First-principles data

DyPS4 (space group I41/acd), S vacancy, site 32g at 0.09 0.11 0.0 by r2SCAN with HSE06 band edges (remark: further charges may be stable; 4f levels left out) => (2+/+) charge transition level above the VBM 0.73 eV, (2+/+) charge transition level below the CBM 2.48 eV, (+/0) charge transition level above the VBM 1.06 eV, (+/0) charge transition level below the CBM 2.15 eV